Simulation summary

Q: What does evGW0+BSE give for Li3PS3 (space group R3m)?
A: The binding energy of the first direct exciton is 0.917 eV, the excitation energy of the lowest-lying bright excitonic state is 3.803 eV and the n_BSE(589 nm) is 2.221.